First-principles data

When the (101) surface of TaNb2Mo3 (P4/mmm) (9.1 Å film) is calculated with r2SCAN+SOC (remark: doubtful: it includes the strain energy of another functional's geometry), the surface energy σ is 3.15 J/m².